First-principles data

Task: estimate the rev-vdW-DF2 result for rocksalt germanium carbide (Fm-3m).
Answer: volume 10.5 Å³ per atom

Q: What does PBE give for Al3Sc2Y2N7 (R-3m)?
A: The volume is 11.1 Å³ per atom.